First-principles data

At the DFT-PBEsol level, V$_{\mathrm{Ga}}^{×}$ in a sheet of GaTe (36-atom cell) shows a height between the outermost atoms of 5.151 Å, a mean outward shift of the defect site's first shell of neighbours of -0.652 Å and a largest shift of a host atom of 1.626 Å.

At the DFT-PBE level, In substituting for Sn in a sheet of SnO2 (14.3% In) shows a height between the outermost atoms of 2.032 Å, a mean distance from the doped site to its 6 nearest neighbours of 2.185 Å and a change in area per atom of 1.239 %.

According to DFT-PBE, V$_{\mathrm{Te}}^{×}$ (next to 1 Bi and 2 Sb) in a sheet of Bi$_2$InSbTe$_6$ (20-atom cell) has a height between the outermost atoms of 7.772 Å, a mean outward shift of the defect site's first shell of neighbours of -0.007 Å and a largest shift of a host atom of 0.566 Å.

At the DFT-PBE level, In$_{\mathrm{W}}$ in a sheet of WTe$_2$ (14.3% In) shows a height between the outermost atoms of 3.929 Å, a mean distance from the doped site to its 6 nearest neighbours of 2.938 Å and a change in area per atom of 4.770 %.

At the DFT-PBEsol level, a neutral S vacancy (6-fold site) in a sheet of LiTa2S4 (28-atom cell) shows a height between the outermost atoms of 9.470 Å, a mean outward shift of the defect site's first shell of neighbours of -0.003 Å and a largest shift of a host atom of 0.149 Å.

According to PBE+D3(BJ), a sheet of ZnI2O6 (P3) (1 layer) has a height between the outermost atoms of 3.226 Å and a lattice constant a of 5.705 Å.

According to DFT-PBE, V$_{\mathrm{Zn}}^{×}$ (3-fold site) in a sheet of Zn$_2$PI (36-atom cell) has a height between the outermost atoms of 3.874 Å, a mean outward shift of the defect site's first shell of neighbours of -0.018 Å and a largest shift of a host atom of 0.079 Å.

At the DFT-PBE level, a 2D form of Pb$_2$Sn$_2$I$_3$Br$_5$ shows a height between the outermost atoms of 3.884 Å.

At the DFT-PBE level, Sb$_{\mathrm{Pb}}$ in a sheet of PbBr$_2$ (11.1% Sb) shows a height between the outermost atoms of 3.311 Å, a mean distance from the doped site to its 6 nearest neighbours of 2.947 Å and a change in area per atom of 1.484 %.

At the DFT-PBEsol level, V$_{\mathrm{Se}}^{×}$ in a sheet of Zr$_3$S$_4$Se$_2$ (27-atom cell) shows a height between the outermost atoms of 3.346 Å, a mean outward shift of the defect site's first shell of neighbours of 0.318 Å and a largest shift of a host atom of 0.326 Å.

At the DFT (LDA) level, a film, in (110) orientation, of ordered K$_{0.5}$Na$_{0.5}$H (about 10 Å thick ({100} on the underlying cubic axes), with Ag for the outermost K) shows a height between the outermost atoms of 7.450 Å and a distance from a replaced site to the nearest atom of the rest of the film of 1.753 Å.

At the DFT-PBEsol level, a neutral molybdenum vacancy (next to 2 Mo, 1 S and 5 Te) in a sheet of Mo4SSeTe6 (24-atom cell) shows a height between the outermost atoms of 10.31 Å, a mean outward shift of the defect site's first shell of neighbours of 0.063 Å and a largest shift of a host atom of 0.823 Å.

According to DFT (LDA), W$_{\mathrm{S}}^{×}$ in a sheet of WS$_2$ (36-atom cell) has a height between the outermost atoms of 3.471 Å, a mean outward shift of the defect site's first shell of neighbours of 0.022 Å and a largest shift of a host atom of 0.115 Å.

At the DFT-PBEsol level, Ga$_{\mathrm{Ge}}$ in a sheet of GeS$_2$ (25% Ga) shows a height between the outermost atoms of 2.977 Å, a mean distance from the doped site to its 4 nearest neighbours of 2.291 Å and a change in area per atom of -1.236 %.

According to r²SCAN+D3(BJ), a 2D form of ScHO$_2$ (Cmc2$_1$, #36) (2 layers) has a height between the outermost atoms of 12.66 Å and a mean spacing of the layers of 6.466 Å.

According to DFT-PBEsol, Cr$_{\mathrm{W}}$ in a sheet of WSSe (25% Cr) (remark: doubtful) has a height between the outermost atoms of 3.267 Å, a mean distance from the doped site to its 6 nearest neighbours of 2.379 Å and a change in area per atom of -1.598 %.

At the DFT-PBEsol level, Mn$_{\mathrm{Bi}}^{×}$ in a sheet of MnBi$_2$Te$_4$ (28-atom cell) shows a height between the outermost atoms of 10.74 Å, a mean outward shift of the defect site's first shell of neighbours of -0.257 Å and a largest shift of a host atom of 0.412 Å.

At the DFT-PBEsol level, V$_{\mathrm{C}}^{×}$ (site 1 of 3) in a sheet of PbSi$_3$C$_3$Sn (32-atom cell) shows a height between the outermost atoms of 10.75 Å, a mean outward shift of the defect site's first shell of neighbours of 0.112 Å and a largest shift of a host atom of 0.207 Å.

At the DFT-PBE level, V$_{\mathrm{Se}}^{×}$ (site 7 of 7) in a sheet of ordered SnS$_{0.25}$Se$_{1.75}$ (36-atom cell) shows a height between the outermost atoms of 3.411 Å, a mean outward shift of the defect site's first shell of neighbours of 0.292 Å and a largest shift of a host atom of 0.357 Å.

At the DFT-PBEsol level, Ta$_{\mathrm{Nb}}$ in a sheet of NbReS$_4$ (16.7% Ta) shows a height between the outermost atoms of 3.192 Å, a mean distance from the doped site to its 6 nearest neighbours of 2.434 Å and a change in area per atom of 0.029 %.

At the DFT-PBE level, V$_{\mathrm{P}}^{×}$ in a sheet of MoPBr (36-atom cell) shows a height between the outermost atoms of 3.518 Å, a mean outward shift of the defect site's first shell of neighbours of 0.079 Å and a largest shift of a host atom of 0.394 Å.

At the DFT-PBE level, a film, in (100) orientation, of KAlF$_4$ (about 7 Å thick (on the ordered crystal's own axes), with H for the outermost F) shows a height between the outermost atoms of 6.785 Å and a distance from a replaced site to the nearest atom of the rest of the film of 1.581 Å.

According to DFT-PBE, Sb$_{\mathrm{Ta}}$ in a sheet of TaSe$_2$ (14.3% Sb) has a height between the outermost atoms of 3.420 Å, a mean distance from the doped site to its 6 nearest neighbours of 2.807 Å and a change in area per atom of 3.913 %.

According to DFT-PBEsol, a neutral Bi-on-Te antisite in a sheet of Bi2Te2Se (under -1% of biaxial strain in its plane, 35-atom cell) has a height between the outermost atoms of 7.527 Å, a mean outward shift of the defect site's first shell of neighbours of -0.080 Å and a largest shift of a host atom of 0.081 Å.

According to DFT-PBEsol, a film, in (001) orientation, of NbH (about 8 Å thick, with F for the outermost H) has a height between the outermost atoms of 8.351 Å and a distance from a replaced site to the nearest atom of the rest of the film of 2.571 Å.

According to DFT (r2SCAN), V$_{\mathrm{Sb}}^{×}$ (site 1 of 3) in a sheet of Sb$_3$GaSe$_4$Te$_2$ (20-atom cell) has a height between the outermost atoms of 6.641 Å, a mean outward shift of the defect site's first shell of neighbours of -0.021 Å and a largest shift of a host atom of 0.257 Å.

According to DFT-PBEsol, Al$_{\mathrm{Cr}}$ in a sheet of GeCrTe$_3$ (16.7% Al) has a height between the outermost atoms of 3.475 Å, a mean distance from the doped site to its 6 nearest neighbours of 2.799 Å and a change in area per atom of 0.660 %.

According to DFT (LDA), Au$_{\mathrm{Fe}}$ in a sheet of FeS (25% Au) has a height between the outermost atoms of 2.586 Å, a mean distance from the doped site to its 4 nearest neighbours of 2.398 Å and a change in area per atom of 6.504 %.

According to DFT-PBEsol, Si$_{\mathrm{Sb}}$ (site 3 of 4) in a sheet of SnGeSb$_4$Se$_8$ (12.5% Si) has a height between the outermost atoms of 10.49 Å, a mean distance from the doped site to its 6 nearest neighbours of 2.704 Å and a change in area per atom of -2.427 %.

According to DFT-PBEsol, a neutral S vacancy in a sheet of Hf3S2Se2Te2 (27-atom cell) has a height between the outermost atoms of 3.919 Å, a mean outward shift of the defect site's first shell of neighbours of 0.356 Å and a largest shift of a host atom of 0.387 Å.

According to DFT (LDA), V$_{\mathrm{S}}^{×}$ in a sheet of ZrS$_2$ (36-atom cell) has a height between the outermost atoms of 3.110 Å, a mean outward shift of the defect site's first shell of neighbours of 0.385 Å and a largest shift of a host atom of 0.386 Å.

According to PBE+D3(BJ), a 2D form of CNH$_6$F (R3m, #160) (2 layers) has a height between the outermost atoms of 6.706 Å and a mean spacing of the layers of 4.433 Å.